Calculated properties

| compound | space group | system | functional | remark | result |
|---|---|---|---|---|---|
| cubic TaRuCoGa | #216 | - | r2SCAN meta-GGA | - | DOS within ~0.2 eV of E$_{F}$ 0.328 states/eV per atom; average Fermi velocity 3.882 10⁵ m/s; spin polarisation near the Fermi level 97.43 %; Hill-averaged shear modulus G$_{H}$ 86.43 GPa; Young's modulus (Voigt–Reuss–Hill average) 230.3 GPa; C11 297.6 GPa |
| KCo2Se2 | I4/mmm | - | HSE12s | doubtful | volume 22.6 Å^3/atom |
| Y$_{3}$FeAg | - | thin (010)-oriented layer, film thickness ~8 Å, plane indexed on the ordered lattice, Zn replacing the outermost Ag atoms | HSE06 hybrid DFT | - | electron work function 2.87 eV |
| tetragonal SrPdSb | #109 | neutral vacant Sr site, pure-element reservoirs, 30-atom supercell | r2SCAN+SOC | doubtful: it includes the strain energy of another functional's geometry | defect formation energy 4.13 eV |
| cubic Rb$_{2}$NbCl$_{6}$ | #225 | substitutional vanadium on the Nb site, on 1 of 4 sublattice sites | r2SCAN meta-GGA | doubtful: the run may have ended in a false, metastable or unconverged electronic or spin state | DOS within ~0.4 eV of E$_{F}$ 0.409 states/eV per atom; spin polarisation near the Fermi level 94.13 %; maximum local spin moment 1.923 μB |
| rhombohedral InGa$_{3}$AsSb$_{3}$ | #160 | neutral H interstitial, periodic cell with 32 atoms | r2SCAN meta-GGA | - | max. displacement of host atoms 0.450 Å |
| monoclinic Rb$_{2}$IrO$_{2}$F$_{4}$ | #12 | substitutional Se on the O site, on 1 of 8 sublattice sites | r2SCAN meta-GGA | - | lattice parameter a 10.34 Å; b 6.132 Å; unit-cell edge length c 4.902 Å; mean distance between the dopant and the closest atom 2.315 Å; relative change in mean atomic volume 5.325 % |
| monoclinic Mg$_{3}$Cd$_{3}$S$_{5}$Se | #6 | substitutional Ag on the Mg site (site 3 of 3), on 1 of 6 sublattice sites | DFT-LDA | doubtful | net spin magnetisation per cell 0.178 μB; maximum local spin moment 0.030 μB |